DFT results

| crystal | system | theory | remark | log10(reaction probability per collision from the gas) at 300 °C, site blocking by the layer ignored |
|---|---|---|---|---|
| decomposition of Ni(CH2CHCH2)2* to Ni(CH2CHCH2)(CH2CHCH)* + H* over Al/Ni-terminated NiAl(110) in the presence of coadsorbed C2H5 (5.3 nm⁻²) | supercell area of 0.94 nm² | harmonic transition-state theory on RPBE//rev-vdW-DF2 | the layer has a lower arrangement that the search missed; the layer rearranges into a higher form than its reference, and a lower one may exist; may be too fast, as any rise to the separated fragments isn't counted | -38.2 |